Crystal; Symmetry; Functional; Remark; Energy of mixing from Pd2NiGe4 and Pd2NiSi4 in the R-3m structure [meV/atom]
ordered Pd2NiSi3.5Ge0.5; Cm; hybrid DFT (HSE06); doubtful: it includes the strain energy of another functional's geometry; -0.754